DFT results

Compound & Space group & Functional & Remark & ScGaAl2O6–ScGaIn2O6 mixing energy (R3 endmembers as reference) [meV per atom] \\
\hline
ScGaAlInO6 & R3, No. 146 & HSE06 hybrid DFT & doubtful: it includes the strain energy of another functional's geometry & 32.16 \\